Computed values

With r²SCAN with HSE06's shift, we obtain for amorphous SiO₂-ZrO₂-CaO-B₂O₃ (molar ratio 57.8:19.3:16:7) (remark: a learned potential made the glass) a calculated Tauc optical gap of 5.973 eV and a real part of the refractive index at 633 nm of 1.626.